Simulation summary

Q: What does rev-vdW-DF2//r²SCAN+rVV10 give for Hf(MeCp)2Me(OMe) adsorbed on Si(100)-(2×1), with one Cl on each dimer atom (coverage 0.42 per nm², reacted: split into HfC13H17OCl (with Cl from the surface, unbound) and CH3 (on Si), 1 Hf-C bond opened) (remark: not checked against measurements; other products may be lower)?
A: The reactive adsorption energy from the gas (negative if exothermic) is -1.78 eV.

Task: estimate the HSE06-D3//r²SCAN+rVV10 result for adsorption structure of CF2 on dehydrated a-SiO2 bearing 1.4 free OH nm⁻² and strained, surface-exposed silicon atoms (coverage 0.69 per nm², reacted: its C on 1 O and 1 Si, inserted into a surface bond, and in the surface 1 Si-O bond opened) (remark: the same calculation in r2SCAN+rVV10 missed its lab check; one small patch, and a learned potential made the glass; the surface is metastable, as it has a lower form; other products may be lower).
Answer: reactive adsorption energy from the gas (negative if exothermic) -2.85 eV

Task: estimate the r²SCAN+rVV10 result for WF6(ads) on bare α-phase Al2O3(0001) (coverage 0.73 per nm², reacted: split into WF4 (on Al and O) and 2 × F (on Al), 2 W-F bonds opened) (remark: not checked against measurements; other products may be lower).
Answer: reactive adsorption energy from the gas (negative if exothermic) -3.83 eV

Q: What does HSE06-D3//r²SCAN+rVV10 give for HF-adsorbed hydroxylated bixbyite Y2O3 (111) surface, 3.1 bridging OH groups/nm² (coverage 0.52 per nm², reacted: split into F (on Y) and H (on O), 1 F-H bond opened) (remark: not checked against measurements; other products may be lower)?
A: The reactive adsorption energy from the gas (negative if exothermic) is -2.28 eV.